transition state of the gas-phase silylation Pt(CH3)3Cp + Si2H6 → Pt(SiH3)(CH3)2Cp + SiH3CH3, on the S = 0 spin surface; ωB97X-D3(BJ); bond-breaking Pt···C distance 2.09 Å; Mayer bond order of the breaking Pt–C bond 0.90; length of the Si-Si bond being cleaved 2.54 Å; Si-Si Mayer bond order (breaking bond) 0.54; r(Pt–Si) for the bond being formed 2.39 Å; MBO(Pt···Si) for the bond being formed 0.59
an isolated pair of neutral Al and Se atoms, lowest electronic state found, relative to the separate atoms; scalar-relativistic ωB97M-V (remark: not checked against measurements); V(r = 0.5 Å) 900.9 eV; V(r = 0.7 Å) 300.7 eV; V(r = 0.8 Å) 180.9 eV; V(r = 0.9 Å) 114.4 eV; V(r = 1 Å) 75.21 eV; V(r = 1.1 Å) 50.35 eV
amorphous oxide with a metal composition of In:Ga:Zn = 4:1:1, O atom (bonded to 3 In and 1 Zn at 2.01 to 2.27 Å), non-defective cell, melt-quench realization 2; r2SCAN with semicore states (remark: such values missed their lab check; a learned potential made the glass); ¹⁷O quadrupolar coupling constant C_Q -1.26 MHz
tungsten silicide (WSi2) [I4/mmm, #139], Mg diffusing interstitially; RPBE on r2SCAN geometries (remark: not checked against measurements); migration barrier within the (001) plane 2.36 eV; upper-bound activation energy for migration in three dimensions 3.67 eV
CH3CH2CH2CH* → CH3CH2CH2C* + H* on Si-terminated HfSi(210) (b < c < a); harmonic transition-state theory on rev-vdW-DF2 (remark: this method missed its lab check on barriers); log10(k_f/s⁻¹) at 200 °C 3.0; log10(k_f/s⁻¹) at 300 °C 4.9; log10(k_f/s⁻¹) at 400 °C 6.1; log10 k_b (s⁻¹ per site, unit coverages) at 300 °C 7.1
gaseous SiFI, name: fluoroiodosilylene; PBE0-D3(BJ)//ωB97X-D3(BJ); VIE 9.52 eV; adiabatic ionisation energy 9.32 eV
Ti [P63/mmc, #194], O–vacancy complex, nearest neighbors of O: 5 Ti; r2SCAN+rVV10 on rescaled r2SCAN geometries (remark: not checked against measurements; a site further from the vacancy may bind it more); binding energy E_b between the vacancy and the O interstitial (zero-point vibrations omitted, positive if binding is favourable) -0.04 eV; energy released when the vacancy captures an interstitial O atom (positive if exothermic, with r²SCAN zero-point correction) -0.04 eV
a-Si3N4 with an areal density of 4.3 per nm² for NH2 and 4.3 per nm² for NH, reaction N-H* + Ru(tmm)(CO)3 → N-Ru(CO)3(tmm·H)* (Ru(tmm)(CO)3 = tricarbonyl(trimethylenemethane)ruthenium) at a full inhibitor layer of benzenethiol (bound by PhSH + NH2* → C6H5S* + NH3; 3.4 per nm²), less one molecule per cell,, supercell area 1.16 nm², p_gas = 10 Pa; transition-state theory on ωB97M-V//r2SCAN+rVV10 (remark: not checked against measurements; its edge-sharing tetrahedra may be unusually reactive; one patch of a glass that a learned potential made; the slab has a lower form; with estimated vibrations); Arrhenius activation energy for reaction from the adsorbed state (250 °C) 1.64 eV; log10 of the first-order rate constant for reaction of the adsorbed species, in s⁻¹, at 250 °C -2.7; log10 of the backward rate constant (s⁻¹) at 250 °C 2.7; log10 of the gross forward rate per site in s⁻¹ at 250 °C, not corrected for the reverse reaction -11.3
a-GaF3, reaction Ga* + 3 F* + 2 CH4(g) → Ga vacancy + GaF(CH3)2(g) + 2 HF(g) at a top Ga atom (originally bonded to 5 F), cell area 1.39 nm²; RPBE//r2SCAN+rVV10 (remark: r2SCAN+rVV10 missed its lab check on which materials etch; one site of one small amorphous model); net reaction energy per atom removed 3.20 eV
MoO2F2 adsorbed on the Mo(321) surface; detailed balance with unit sticking on RPBE//rev-vdW-DF2 (remark: the same calculation in rev-vdW-DF2 missed its lab check on binding energies; some starts fell apart, so it may be short-lived); desorption rate constant at 200 °C, log10(k/s⁻¹) -17.0; desorption rate constant at 300 °C, log10(k/s⁻¹) -10.8; desorption rate constant at 400 °C, log10(k/s⁻¹) -6.5
amorphous indium zinc oxide (In:Zn = 1:2 in atomic ratio) with interstitial hydrogen, mean value over the sites; HSE06 (relaxed in HSE06) + transition-state theory with r2SCAN prefactors (remark: a learned potential made the glass; not checked against measurements); log10(k/s⁻¹) for the lowest-barrier proton transfer between O atoms at 100 °C, q = +1 3.5; log10(k/s⁻¹) for the lowest-barrier proton transfer between O atoms at 250 °C, q = +1 6.3; log10(k/s⁻¹) for the lowest-barrier proton transfer between O atoms at 400 °C, q = +1 7.9
isolated Be⁰–Cr⁰ atom pair, lowest unrestricted SCF solution located; scalar-relativistic ωB97M-V (remark: unlike r2SCAN's); N_α − N_β at R = 0.45 Å 2; N_α − N_β at R = 0.5 Å 2; N_α − N_β at R = 0.6 Å 2; N_α − N_β at R = 0.7 Å 2; N_α − N_β at R = 0.8 Å 2; N_α − N_β at R = 0.9 Å 2
Pca2₁ ZrO2 with 3.12% Sr on cation sites, compensated by vacancies on 1.56% of O sites, (001) film, +3% biaxial strain, Zr31SrO63 SQS cell, single domain, axis 1 = long axis, axis 3 ∥ P (fluorite reference); DFT (LDA) (remark: not checked against measurements); piezoelectric coefficient e33 -2.53 C/m²; piezoelectric coefficient e31 -2.91 C/m²; piezoelectric coefficient e32 -2.33 C/m²; piezoelectric coefficient e15 -0.60 C/m²; piezoelectric coefficient e24 0.46 C/m²
the aqueous equilibrium [Fe(C3H4N2)(H2O)5]³⁺ + C3H4N2 ⇌ [Fe(C3H4N2)2(H2O)4]³⁺ + H2O, ligand, in any protonation state: imidazole; PBE0-D3(BJ)/SMD//B3LYP-D4 with no outer waters (remark: the same calculation in ωB97M-V/SMD missed its lab check; the method's mean absolute error on like measurements is 8.8 log units); log stability constant (log₁₀ K) at 25 °C 6.6
gas-phase reaction AlMeCl2 + NH3 → AlCl2(NH2) + CH4; CCSD(T)//PBE0-D3(BJ) (remark: not checked against measurements; the barrier from the reactants' complex may be much higher); H_TS − ΣH(separated reactants) at 298 K, one step 17.6 kJ/mol
hydroxylated monoclinic HfO2(-111), with 2.3 terminal OH and 2.3 bridging OH per nm², Si atom (bonded to 3 Cl and Si) of intact adsorbed Si2Cl6, coverage 0.76 per nm²; HSE06 ΔSCF on r2SCAN+rVV10 geometries (remark: its lab check passed, but had no case like this; partly dissociated, with a bond stretched by over 18%; at best metastable, as a reacted form is lower); Si 2p3/2 XPS binding energy referred to the vacuum level of the surface before adsorption and calibrated to a single measured peak 107.24 eV
adsorbate-free Ge(001)-(2×1), reaction SbH3(g) → SbH2* + H* (dissociative adsorption) at neighbouring atoms of two dimers in one row (bare Ge and bare Ge), surface supercell of 2.56 nm²; transition-state theory on HSE06-D3(BJ)//r2SCAN+rVV10 (remark: r2SCAN+rVV10 missed its lab check on barriers; a barrierless path may exist); log10[k(300 °C)/s⁻¹], starting from the adsorbed state 9.4; log10[k(400 °C)/s⁻¹], starting from the adsorbed state 9.8; log10[k(500 °C)/s⁻¹], starting from the adsorbed state 10.1
isolated Ni⁰–Au⁰ atom pair, Φ = V/V_C, with V_C the bare-nucleus Coulomb repulsion, lowest electronic state found; scalar-relativistic r2SCAN (remark: not checked against measurements); Coulomb screening function at an internuclear distance of 0.35 Å 0.0857; Coulomb screening function at an internuclear distance of 0.4 Å 0.0665; Coulomb screening function at an internuclear distance of 0.45 Å 0.0526; Coulomb screening function at an internuclear distance of 0.5 Å 0.0421; Coulomb screening function at an internuclear distance of 0.6 Å 0.0268; Coulomb screening function at an internuclear distance of 0.7 Å 0.0170
Si(100)-(2×1), with one H on each dimer atom, full inhibitor layer of acetic acid (bound by AcOH + H* → C2H3O2* + H2), 1.18 nm² cell, 6.8 molecules per nm²; HSE06-D3(BJ)//r2SCAN+rVV10 (remark: r2SCAN+rVV10 missed its lab check on layers' densities and losses; this layer may not form); total reaction energy of the layer divided by its number of molecules -0.60 eV; ΔE for re-adding the most weakly bound molecule to the layer -0.55 eV
sapphire (Al2O3), C-on-Al substitution neighboring an Al vacancy, charge -1, spin 1/2, about C1 symmetry, nucleus: Al with 6 O at 1.89 to 1.95 Å, part of the defect, 5.84 Å from the atom with the most spin; DD-PBE0 on HSE06 geometries; quadrupole coupling constant C_Q(²⁷Al) 4.01 MHz; net unpaired spin inside the atomic Voronoi polyhedron 0.000 electrons
bixbyite In2O3 [Ia-3, #206], Ca-on-In substitution, charge +1, spin 1, on the In site with 6 O at a mean 2.18 Å, about Ci symmetry, nucleus: Ca with 6 O at 2.28 to 2.37 Å, part of the defect, 2.37 Å from the atom with the most spin; PBEsol on HSE06 geometries (remark: a lower, rearranged state exists); eQV_zz/h for ⁴³Ca -4.03 MHz; net unpaired spin inside the atomic Voronoi polyhedron -0.005 electrons
gaseous Zr(NH2)4⁺, doublet, cation of: tetraamidozirconium; ωB97X-D3(BJ); ZPE 2.669 eV
Ge–H cleavage of GeH(GeH3)F-H by OH⁻ (germanium cluster model, aqueous), with 3 extra explicit water molecules and 1 M etchant, via an associative route; r2SCAN-D4/SMD//B3LYP-D4 (remark: this method missed its lab check; no saddle was found, so a constrained structure stands in for it; in ωB97M-V/SMD it lies below a neighboring minimum, so is no barrier from that side); G(TS1) − G(separated reactants) for Ge–O formation at 25 °C 28.4 kJ/mol
wurtzite CoO(0001) with 5.7 bridging OH per nm² (a model of cobalt's native oxide), reaction HfCl4 → HfCl3* + Cl* at a full inhibitor layer of butanethiol (bound by BuSH + OH* → C4H9S* + H2O; 5.7 per nm²), 1.40 nm² cell; optB88-vdW//r2SCAN+rVV10 (remark: not checked against measurements; a structure isn't fully relaxed; from a constrained structure, not a true saddle; this method nearly closes the oxide's gap); apparent activation energy relative to the separated reactants 2.94 eV; E_TS − E_IS, with the adsorbed state as initial state (IS) 3.37 eV; E_TS(inhibited) − E_TS(uninhibited), each at its best site 5.50 eV
RhCl2_ads + H_ads → RhCl_ads + HCl_ads over MnP-type RhSi(011) with Si termination (cell axes b < a < c); harmonic transition-state theory on r2SCAN+rVV10//rev-vdW-DF2 (remark: the same calculation in rev-vdW-DF2 missed its lab check on barriers; no saddle was found on the path); log10 of the forward rate constant in site⁻¹ s⁻¹ at 200 °C and unit coverages 3.9; log10 of the forward rate constant in site⁻¹ s⁻¹ at 300 °C and unit coverages 5.8; log10 of the forward rate constant in site⁻¹ s⁻¹ at 400 °C and unit coverages 7.2; log10 k_b (s⁻¹ per site, unit coverages) at 300 °C 13.1
bimolecular oxidative-addition reaction between W(CO)5(g) and Si2H6(g) producing W(SiH3)2(CO)5(g); r2SCAN-D4//ωB97X-D3(BJ) (remark: the same calculation in ωB97M-V missed its lab check on transition metals' reaction enthalpies; the bond is only partly broken in the product); reaction enthalpy ΔH_r (298 K) -72.3 kJ/mol
gas-phase reaction In(iPr)3 → InH(iPr)2 + propene; ωB97M-V//PBE0-D3(BJ) (remark: not checked against measurements); ΔrH(298 K) 78.5 kJ/mol; Δ_rG (298 K, 1 bar) 28 kJ/mol; Δ_rG (500 K, 1 bar) -9 kJ/mol; Δ_rG (700 K, 1 bar) -46 kJ/mol
α-quartz SiO2 [P3221, #154], B-on-Si substitution neighboring a C-on-O substitution, charge -1, spin 1, about C1 symmetry, nucleus: B with 3 O at 1.47 Å and 1 C at 1.59 Å, part of the defect, 1.59 Å from the atom with the most spin; r2SCAN on HSE06 geometries (remark: in a test radical the isotropic part was over 25% off the all-electron value); a_iso(¹¹B) -24.0 MHz; ¹¹B anisotropic hyperfine constant b (A∥ = a + 2b) 1.92 MHz
molecule of O2 occupying an interstice of an amorphous InGaZnO4 network quenched at 3 kelvin per picosecond, charge -1, as a superoxide ion, with O bonded to Zn at 2.37 Å, and O bonded to In at 2.25 Å, Ga at 2.26 Å; DFT-r2SCAN (remark: a learned potential made the glass); O–O bond length 1.330 Å; highest harmonic LVM wavenumber of the defect in a rigid host 1135 1/cm; mean QTAIM charge of those O atoms -0.41 e
gaseous CH3CH2NHCH3, 10 Pa in 100 Pa N2; unimolecular rate theory on ωB97M(2)//PBE0-D3(BJ) (remark: the same calculation in ωB97M-V missed its lab check on main-group rates); log10 of an upper bound on the total one-step unimolecular decomposition rate in s⁻¹ at 100 °C -26.0; log10 of an upper bound on the total one-step unimolecular decomposition rate in s⁻¹ at 200 °C -17.7; log10 of an upper bound on the total one-step unimolecular decomposition rate in s⁻¹ at 300 °C -12.0; log10 of an upper bound on the total one-step unimolecular decomposition rate in s⁻¹ at 400 °C -7.6; T(k_tot,upper = 0.01 s⁻¹) for one-step unimolecular decomposition 580 °C
monoclinic (P21/c) ZrO2 with Pb on 6.25% of the cation sites and compensating vacancies on 3.12% of the O sites, stress-free, one quasi-random Zr30Pb2O62 cell; DFT (LDA); mean static dielectric constant at fixed strain 21.2; ε_min^S (static, smallest principal value) 17.9; intermediate principal value of the clamped static dielectric tensor 21.5; maximum principal static dielectric constant, strain-clamped 24.3
Cu(111) with an adatom, reaction Cu* + Hacac(g) → Cu(acac)* + 0.5 H2(g) at the added Cu atom (originally bonded to 3 Cu), 1.37 nm² cell; rev-vdW-DF2//r2SCAN+rVV10 (remark: not checked against measurements); reaction energy for uptake of the ligand -0.80 eV